DFT results

Within DFT (PBE), NbO2 (Fm-3m, No. 225) (at 6 GPa) is found to have a density of states within about 0.2 eV of the Fermi level of 1.164 states/eV per atom and a mean Fermi velocity of 1.883 10⁵ m/s.